With RPBE//rev-vdW-DF2, we obtain for the reaction (MeCp)* → cyclo[C(CH2)CHCHCHCH]* + H* on Rh(111) a forward activation barrier from the adsorbed reactant of 0.56 eV.